Calculated properties

| compound | case | method | remark | result |
|---|---|---|---|---|
| amorphous InGaZnO4 of low density (5.24 g/cm³) | O atom (bonded to 1 In, 1 Ga and 1 Zn; 3.46 Å from the defect) at interstitial H (charge -1; as H on metal; nearest metals In at 1.8 Å, In at 1.9 Å, Zn at 2.6 Å, Ga at 2.8 Å and In at 3.4 Å) | HSE06 on r2SCAN geometries | such values missed their lab check; a learned potential made the glass; usually not the lowest form at this charge; includes a lasting rearrangement of the glass | quadrupole coupling C_Q of ¹⁷O 5.33 MHz |
| H$_{2}$O adsorbate on OCH$_{3}$-modified α-cristobalite SiO$_{2}$(101) (OCH$_{3}$: 4.9 nm⁻²) | adsorbed without dissociation, 0.61/nm² | RPA@PBEsol//r2SCAN+rVV10 | not checked against measurements; at best metastable, as a reacted form is lower in r2SCAN+rVV10 | adsorption energy (negative if bound) -0.35 eV |
| clean (0001) facet of Ru | tetrakis(dimethylamido)hafnium adsorbed on a full inhibitor layer of aniline (bound by aniline → C6H6N* + ½ H2; 1.9 per nm²), less one molecule per cell,, surface cell area 1.57 nm², p = 10 Pa | transition-state theory on rev-vdW-DF2//r2SCAN+rVV10 | not checked against measurements; with estimated vibrations | log10 of the equilibrium fractional coverage by the intact molecule, ignoring reactions (250 °C) 0.0 |